DFT results

crystal & case & method & remark & thermodynamically stable charge state for EF at the Si0.75Ge0.25 valence band maximum [e] & thermodynamically stable charge state at EF = E_CBM in Si0.75Ge0.25 [e] \\
\hline
interstitial H near the interface of pseudomorphic Si on Si0.75Ge0.25(001) & 4.1 Å into the Si0.75Ge0.25 from interface 1, bonded to 2 Si at charge +1, bonded to 1 Si at charge -1 & HSE06 hybrid DFT & one site in one model; shallow levels aren't counted & 1 & -1 \\